Computed values

Si_Ti at the coincidence-site interface between C54 TiSi2(001) and TiN(111) terminated by N, substituting on the most open Ti site, one antisite atom per 1.38 nm², matched at 7:19 surface cells, rotated by 4.2°, TiN strained by -3.1% and -3.6%, with a the shortest axis and c the longest by r2SCAN (remark: not checked against measurements; an idealized interface, with no sites tried inside the TiN) -> bulk-to-segregation-site energy difference for the solute, substitutional in bulk TiSi2 as reference (negative = exothermic segregation) -1.10 eV
Al substitution for Ti at the (101) TB of C54 TiSi2, substituting on the most compressed Ti site, one solute atom per 0.80 nm², with a the shortest axis and c the longest by r2SCAN (remark: not checked against measurements) -> bulk-to-segregation-site energy difference for the solute, substitutional in bulk TiSi2 as reference (negative = exothermic segregation) 0.17 eV
W substituting for Ti at the coincidence interface of C54 TiSi2(001) with bcc Ta(110), substituting on the most open Ti site, one solute atom per 1.18 nm², matched at 6:15 surface cells, rotated by 10.7°, Ta strained by 1.6% and 0.2%, with a the shortest axis and c the longest by r2SCAN (remark: not checked against measurements; an idealized interface, with no sites tried inside the Ta) -> bulk-to-segregation-site energy difference for the solute, substitutional in bulk TiSi2 as reference (negative = exothermic segregation) 0.25 eV
Ti→Mo substitution at the coincident-site-lattice interface of C54 TiSi2(001) and cubic 3C-SiC(111) (Si-terminated), substituting on the most compressed Ti site, one solute atom per 0.59 nm², matched at 3:7 surface cells, rotated by 10.7°, SiC strained by 1.6% and 1%, with a the shortest axis and c the longest by r2SCAN (remark: not checked against measurements; an idealized interface, with no sites tried inside the SiC) -> bulk-to-segregation-site energy difference for the solute, substitutional in bulk TiSi2 as reference (negative = exothermic segregation) 0.28 eV
tantalum substituted for titanium at the coherent interface between C54-phase TiSi2(001) and oxygen-terminated alpha-quartz SiO2(0001), solute coverage of one atom per 0.59 nm², surface unit cells matched 1:1, relative rotation 0.1°, -2.9% and -3.4% strain on SiO2, a < b < c setting by r2SCAN (remark: not checked against measurements; an idealized interface, with no sites tried inside the SiO2) -> lowest segregation energy, referenced to a substitutional site in bulk TiSi2 (negative values favour segregation) 0.13 eV
substitutional P_Ti at the coincidence-site interface of C54-structure TiSi2(001) with the (0001) surface of Ru, interfacial solute concentration 1 atom per 0.79 nm², surface meshes matched 1:3, azimuthal rotation 29.9°, epitaxial strains in Ru of 2% and 1.4%, Miller indices for a < b < c by r2SCAN (remark: not checked against measurements; an idealized interface, with no sites tried inside the Ru) -> lowest segregation energy, referenced to a substitutional site in bulk TiSi2 (negative values favour segregation) -2.03 eV